With PBE0 with 14% exact exchange, we obtain for Lu2Ti2O5Se2 (I4/mmm) (share: 14) a band gap calculated using PBE0 with 14% Hartree–Fock exchange of 1.17 eV.